Simulation summary

## standard-density a-SiO2 network prepared by the bond-switch technique, one H2O molecule, bottleneck geometry for a single cell: centre to nearest atom of the empty glass 2.4 Å, ring composition 8 Si and 8 O, shortest guest–glass separation H···O 1.85 Å
r²SCAN+rVV10 results
remark: not checked against measurements; the glass is a bond-switching model
barrier to permeation (highest point of the easiest path through the glass, relative to the free gas): -0.03 eV
barrier to diffusion (highest point of the easiest path through the glass, relative to the lowest site): 0.53 eV
zero-point correction to the barrier to permeation: 0.09 eV

## carbon-doped oxide (SiCOH) with two CH3 for every three Si (amorphous Si27C18O45H54 model), one Kr atom
r²SCAN on r²SCAN+rVV10 geometries results
remark: not checked against measurements; the glass is a bond-switching model; in some cells one of the path's saddles is unconfirmed, so the barrier may be too low
barrier to permeation (highest point of the easiest path through the glass, relative to the free gas, median over 5 cells): 0.47 eV
barrier to diffusion (highest point of the easiest path through the glass, relative to the lowest site, median over 5 cells): 0.52 eV